Simulation summary

With r2SCAN+rVV10, we obtain for Br4CsGeK (I4mm, No. 107) a ΔE_hull of 50 meV per atom, an atomisation energy per atom of 3.07 eV per atom and a ρ_calc of 3.70 g/cm^3.
Calculations on InLi2Mg (Fm-3m, No. 225) with DFT-r2SCAN yield a modulus of rigidity of 24.4 GPa, a modulus of elasticity of 58.8 GPa, a Poisson's ratio (μ) of 0.21, a ρ_calc of 3.42 g/cm^3, a bulk modulus of 33.3 GPa and a universal anisotropy of 3.7.
Calculations on Ba8F2Ir (C2/m, No. 12) with r2SCAN+rVV10 yield an elastic tensor component C46 of -0.6 GPa.
Calculations on VMnRuZn (F-43m) with DFT-r2SCAN yield an interband contribution to ε2 at 0.5 eV of 58, an interband contribution to ε2 at 0.75 eV of 42, an interband contribution to ε2 at 1 eV of 39, an interband contribution to ε2 at 1.25 eV of 33, an interband contribution to ε2 at 1.5 eV of 22 and an interband contribution to ε2 at 2 eV of 22.
With DFT-r2SCAN, we obtain for Ag2Ga4Mg3Zn2 (P-3m1, No. 164) a density of states at the Fermi level of 0.30 per eV per atom.
With DFT-r2SCAN, we obtain for CGaMoTa (P-3m1, No. 164) a reflection dip wavelength λ_dip of 550 nm and a dip reflectance of 42 %.
With r2SCAN+U, we obtain for CrO6SbSr2 (I4/m, No. 87) a first-neighbor distance r(Sb–O) of 1.97 angstrom, a first-neighbor distance r(Cr–O) of 1.99 angstrom and a first-neighbor distance r(Sr–O) of 2.60 angstrom.
With DFT-r2SCAN, we obtain for Al2MgSnSr (Imm2, No. 44) a ⟨V_Bader⟩(Sr) of 21.0 Å³, a ⟨V_Bader⟩(Mg) of 7.7 Å³, a ⟨V_Bader⟩(Al) of 26.4 Å³ and a ⟨V_Bader⟩(Sn) of 44.0 Å³.
With DFT-r2SCAN, we obtain for AlIn2Pd4Sr (R-3m, No. 166) a volume per atom of 19.9 Å^3/atom.
With r2SCAN+rVV10, we obtain for Bi2CdCs4 (R-3m, No. 166) a ΔE_hull of 0.0 meV per atom, an atomisation energy per atom of 1.87 eV per atom, a ρ_calc of 4.47 g/cm^3 and a DFT+SOC formation energy of -0.510 eV per atom.
Calculations on CuMg3Sr (P21/m, No. 11) with DFT-r2SCAN yield an energy width ΔE of the hyperbolic window of 0.00 eV and an average interband ε₂ between 800 and 2500 nm of 46.
Calculations on MnPd2Cu2Au (Pmc21) with DFT-r2SCAN yield a first-neighbor distance r(Pd–Cu) of 2.53 angstrom, a first-neighbor distance r(Cu–Au) of 2.68 angstrom and a first-neighbor distance r(Mn–Pd) of 2.70 angstrom.
Calculations on BrClLa4N2 (P-6m2, No. 187) with DFT-r2SCAN yield a 4p orbital population per Br atom (occupied states) of 5.3, a bromine 4p band centre (filled states only, Fermi level at zero) of -6.22 eV, a 3p orbital population per Cl atom (occupied states) of 5.3 and a chlorine 3p band centre (filled states only, Fermi level at zero) of -6.98 eV.
Calculations on Nb6PdV (I4/mmm, No. 139) with DFT-r2SCAN yield a resistivity–mean free path product along the worst axis of 18.7 ×10⁻¹⁶ Ω m².
With DFT-HSE06, we obtain for IrO6PtRb (P312, No. 149) a calculated smallest direct band-gap energy Eg,dir of 1.16 eV, a calculated E_gap with SO coupling of 0.24 eV and a calculated smallest same-k valence-to-conduction gap with SOC of 0.52 eV.
Calculations on HO5PrS (P21/c, No. 14) with DFT-r2SCAN yield an elastic tensor component C46 of 16.8 GPa.